rev-vdW-DF2 run on Sn₃ZnO₄ in R3m, at 2 gigapascals finished: volume strain εV = -3.339 %
PBE run on Ga₂Al₃P₅ in I-4m2, at 4.5 gigapascals finished: volume strain εV = -4.906 %
r2SCAN run on Sn₇Ge₂Si₇ in P3m1, at 1 gigapascals finished: volume strain εV = -1.593 %
PBEsol run on GaAlN₂ in P3m1, at 5 gigapascals finished: volume strain εV = -2.399 %
PBEsol run on Sn7Si5 in P3m1, at 1 GPa finished: volume strain εV = -1.758 %
LDA run on Au₂HgSn in P-6m2, at 2 gigapascals finished: volume strain εV = -1.910 %
PBE+D3(BJ) run on NbMoS₃Se in P3m1, at 1.5 gigapascals finished: volume strain εV = -2.655 %
r2SCAN run on TiMo₄Cr₃N₈ in P3m1, at 8 gigapascals finished: volume strain εV = -2.143 %
r2SCAN run on SnGeO₄ in P321, at 1 gigapascals finished: volume strain εV = -2.817 %
PBE run on SnGe₅ in P3m1, at 1.5 gigapascals finished: volume strain εV = -2.587 %
r2SCAN run on Mg₂STe in P4/mmm, at 8 gigapascals finished: volume strain εV = -9.976 %
PBE run on Cu₃Ag₃Sn₂ in P4mm, at 5 gigapascals finished: volume strain εV = -5.034 %
r2SCAN run on Ta₃W₂C₅ in R-3m, at 2 gigapascals finished: volume strain εV = -0.556 %
PBEsol run on Cu₄OCl₂ in I4/mmm, at 3 gigapascals finished: volume strain εV = -4.112 %
LDA run on PbRu2SnO6 in P4/mmm, at 4 GPa finished: volume strain εV = -1.732 %
PBEsol run on L10 FePd, at 7.5 gigapascals finished: volume strain εV = -3.415 %
PBEsol run on TaVO₅ in I4mm, at 2 gigapascals finished: volume strain εV = -1.341 %
PBE+D3(BJ) run on AlBP₂ in P-3m1, at 1.5 gigapascals finished: volume strain εV = -1.540 %
r2SCAN run on PbTi₂SnO₆ in P4/mmm, at 4.5 gigapascals finished: volume strain εV = -2.202 %
PBE+D3(BJ) run on 3R-MoSSe, at 1 gigapascals finished: volume strain εV = -1.835 %
PBEsol run on SrTiN₂ in P4/nmm, at 5 gigapascals finished: volume strain εV = -3.511 %
PBE run on Ca₂TiCrO₆ in P4/mmm, at 8 gigapascals finished: volume strain εV = -4.027 %
PBEsol run on Li₂NbOsS₆ in R-3, at 6 gigapascals finished: volume strain εV = -7.456 %
PBEsol run on Y₂MnFeO₆ in P-6m2, at 16 gigapascals (remark: not the ground state) finished: volume strain εV = -8.313 %
PBE run on HgSiN₂ in P3m1, at 10 gigapascals finished: volume strain εV = -6.159 %
PBE+D3(BJ) run on Al2SeS in P-6m2, at 2 GPa finished: volume strain εV = -5.294 %
PBE run on KRbCd₂O₃ in R-3m, at 1 gigapascals finished: volume strain εV = -9.377 %
PBEsol run on Al₂B₂N₃Sb in P3m1, at 10 gigapascals finished: volume strain εV = -5.407 %
LDA run on La₂Ag₂Ti₃O₁₀ in I4/mmm, at 5 gigapascals finished: volume strain εV = -2.978 %
PBEsol run on Zn₈S₇Se in P3m1, at 5 gigapascals finished: volume strain εV = -5.570 %
PBE run on Cu₃Al₃N₂F₆ in P-4m2, at 2 gigapascals finished: volume strain εV = -2.057 %
PBE run on MnAu₂ in I4/mmm, at 15 gigapascals finished: volume strain εV = -8.759 %